Calculated properties

PBEsol ΔSCF on r²SCAN+rVV10 geometries run on bare Si(100), with buckled dimers (p(2×2)), F atom (in F3S; bonded to S; F-S 1.75 Å; one of 2 alike) of reacted SF6 (split into F3S (on Si) and 3 × F (on Si)), coverage 0.85 per nm² (remark: its lab check passed, but had no case like this; other products may be lower) finished: F 1s binding energy (referenced to the vacuum level of the adsorbate-free surface, calibrated to one measured line) = 689.25 eV
RPBE//rev-vdW-DF2 run on adsorbed CH3C(C)C on Ru(0001) (remark: the same calculation in rev-vdW-DF2 missed its lab check) finished: formation energy w.r.t. CH4(g) + H2(g) = 4.91 eV
HSE06 ΔSCF on r²SCAN+rVV10 geometries run on aminated m-HfO2(001) with 3.8 bridging NH2/nm² and 3.8 bridging OH/nm², C atom (in C5H7O2; bonded to O and 2 C; one of 2 alike) of reacted acetylacetone (enol) (split into C5H7O2 (on Hf) and H (on N)), surface coverage 0.95 nm⁻² (remark: not checked against measurements; the surface is metastable, as it has a lower form; other products may be lower; less sure, as electrons probably drifted into a level that the hole pulls down) finished: C 1s photoelectron peak shift on the binding-energy scale, measured from C bonded to O and 2 C in Hacac vapour with heavy neighbours 1.25, 1.43 and 1.50 Å away = -0.96 eV
scalar-relativistic LDA run on two-atom system of uncharged He and Co in free space, lowest state found, referenced to the free atoms (remark: not checked against measurements) finished: interaction potential at an internuclear distance of 1.2 Å = 1.770 eV, interaction potential at an internuclear distance of 1.3 Å = 0.902 eV, interaction potential at an internuclear distance of 1.4 Å = 0.505 eV, interaction potential at an internuclear distance of 1.5 Å = 0.507 eV, interaction potential at an internuclear distance of 1.6 Å = 0.304 eV, interaction potential at an internuclear distance of 1.8 Å = 0.141 eV
rev-vdW-DF2 run on Al(CH3)2 adsorbate on the Al/Sc-terminated Al3Sc(111) facet (remark: this method missed its lab check) finished: formation energy E_f with respect to solid aluminum and gaseous CH4 and H2 = 0.29 eV
rev-vdW-DF2//r²SCAN+rVV10 run on a-Si3N4 with an areal density of 4.3 per nm² for NH2 and 4.3 per nm² for NH, reaction [C2H3O2]* + Mo(CO)6 → [C2H3O2]Mo(CO)5* + CO at a full inhibitor layer of acetic acid (bound by AcOH + NH2* → C2H3O2* + NH3; 4.3 per nm²), less one molecule per cell,, 1.16 nm² supercell (remark: not checked against measurements; its edge-sharing tetrahedra may be unusually reactive; one patch of a glass that a learned potential made; the slab has a lower form) finished: ETS relative to the separated reactants = 0.72 eV, ΔE‡ (from the adsorbed state) = 1.18 eV, final-state energy with products adsorbed, relative to reactants at infinite separation = 0.18 eV, ΔE_rxn (separated reactants → separated products) = 0.34 eV
RPBE//rev-vdW-DF2 run on MoOCl4* → MoCl4* + O* on the Si-terminated Mo3Si(110) surface finished: activation energy from the adsorbed reactant = 0.45 eV, apparent activation barrier, referenced to the gas-phase reactant = -1.19 eV
HSE06-D3(BJ)//r²SCAN+rVV10 run on OH-terminated α-Al2O3(0001) with a bridging-OH coverage of 15.3 per nm², reaction O-AlMe2* + O3 → O-AlMe(CH2-OOOH)* (oxidant's insertion; following O-H* + AlMe3 → O-AlMe2* + CH4; the grafted Al is bonded to one O and one OH of the surface), 1.37 nm² surface cell (remark: not checked against measurements; a higher saddle may lie on the way; one determinant describes ozone poorly; other bonds change too) finished: reverse barrier height Eb,rev = 2.56 eV
r²SCAN run on amorphous In-Ga-Zn oxide (In:Ga:Zn = 1:1:4), O atom (bonded to 1 In and 3 Zn; 3.92 Å from the defect) at an O vacancy holding two H (charge +2; as one H on metal and a hydroxyl; the missing O was bonded to 4 Zn; nearest metals Zn at 2.0 Å, Zn at 2.3 Å, Zn at 2.3 Å, Zn at 2.3 Å and Zn at 3.5 Å) (remark: such values missed their lab check; a learned potential made the glass; the sign means little, as η is near 1) finished: nuclear quadrupole coupling constant C_Q of ¹⁷O = -3.29 MHz, EFG asymmetry parameter η = 0.95
ωB97M-V/C-PCM//B3LYP-D4 run on HF-aided breaking of the Si-Si bond by H2O under aqueous conditions in silicon modeled as the cluster SiH(SiH3)2-SiH3, microsolvated by 3 additional H2O, c(etchant) = 1 mol/L, direct path without an adduct (remark: this method missed its lab check) finished: largest free energy barrier at 25 °C measured from the reactants or any preceding minimum = 166.7 kJ/mol, log10(k_Eyring/s⁻¹) per bond at 25 °C with 1 mol/L etchant = -16.4
PBEsol ΔSCF on r²SCAN geometries run on zinc-blende gallium(III) arsenide, germanium-for-arsenic substitution, charge -1, atom: As with 4 Ga at 2.44 to 2.47 Å, 4.0 Å from the defect (remark: such values missed their lab check; one k-point can split like atoms by about 0.3 eV) finished: As 3d core-level shift relative to the perfect crystal = -0.26 eV
r²SCAN+rVV10 run on unsupported (001) nanosheet comprising 6 cationic layers of m-Hf0.5Zr0.5O2 (P21/c), hafnium and zirconium occupying alternate planes, 1 NH3 added to each face of the 27 Å² cell (remark: not checked against measurements; sensitive to the arrangement of H) finished: average bond length d of OH with 2 cation neighbors on the higher-vacuum-level side = 2.16 Å, average partial charge (Bader) on OH attached to 2 cations on the face where the vacuum level is higher = -0.71 e